Simulation summary

Task: estimate the r2SCAN molecular dynamics result for the recoil ejection of Cl from the surface of HCl-modified Si(100) (1.7 HCl nm⁻² added to the bare p(2×2) buckled-dimer surface) (single trajectory, topmost Cl bonded to 1 surface Si atom and given 5.04 eV of kinetic energy along the outward normal, 1.18 nm² supercell, T = 0 K).
Answer: maximum restoring force F_max on Cl 2.61 eV/Å, outward normal displacement of Cl at peak force 0.60 angstrom, zenith angle of the direction of travel as the ejected Cl clears the surface 17 degrees, parallel kinetic energy E∥ of Cl on clearing the surface 0.06 eV, kinetic energy Ek of the slab as the chlorine atom comes free of the surface 0.29 eV and max. displacement in the slab as the Cl gets clear 0.36 angstrom

Q: What does r2SCAN molecular dynamics give for the recoil ejection of Cl from the surface of Cl/SiO2(101) (α-cristobalite, Cl coverage 4.9 nm⁻²) (single trajectory, topmost Cl bonded to 1 surface Si atom and given 5.918 eV of kinetic energy along the outward normal, 1.63 nm² supercell, T = 0 K)?
A: The maximum restoring force F_max on Cl is 3.45 eV/Å, the outward normal displacement of Cl at peak force is 0.61 angstrom, the zenith angle of the direction of travel as the ejected Cl clears the surface is 31 degrees, the parallel kinetic energy E∥ of Cl on clearing the surface is 0.10 eV, the kinetic energy Ek of the slab as the chlorine atom comes free of the surface is 0.46 eV and the max. displacement in the slab as the Cl gets clear is 0.30 angstrom.

Task: estimate the r2SCAN molecular dynamics result for the recoil ejection of Cl from the surface of β-Si3N4(0001) with 6.0 Cl and 6.0 NH per nm² (single trajectory, topmost Cl bonded to 1 surface Si atom and given 5.867 eV of kinetic energy along the outward normal, 1.50 nm² supercell, T = 0 K) (remark: the fragment may still share charge with the slab where its flight was stopped).
Answer: maximum restoring force F_max on Cl 2.69 eV/Å, outward normal displacement of Cl at peak force 0.64 angstrom, zenith angle of the direction of travel as the ejected Cl clears the surface 10 degrees, parallel kinetic energy E∥ of Cl on clearing the surface 0.04 eV, kinetic energy Ek of the slab as the chlorine atom comes free of the surface 0.22 eV and max. displacement in the slab as the Cl gets clear 0.18 angstrom

Task: estimate the r2SCAN molecular dynamics result for the recoil ejection of Cl from the surface of chlorinated monoclinic HfO2(-111), with 2.3 terminal Cl and 6.9 bridging Cl per nm² (kick 25° from the outward normal at a random open azimuth to the Cl atom, which has 1 Cl-Hf bond to the surface and is outermost, 1.31 nm² cell at 0 K, one trajectory after a recoil of 6.091 eV) (remark: the fragment may still share charge with the slab where its flight was stopped).
Answer: maximum restoring force F_max on Cl 2.09 eV/Å, outward normal displacement of Cl at peak force 0.63 angstrom, zenith angle of the direction of travel as the ejected Cl clears the surface 39 degrees, parallel kinetic energy E∥ of Cl on clearing the surface 0.82 eV, kinetic energy Ek of the slab as the chlorine atom comes free of the surface 0.39 eV and max. displacement in the slab as the Cl gets clear 0.41 angstrom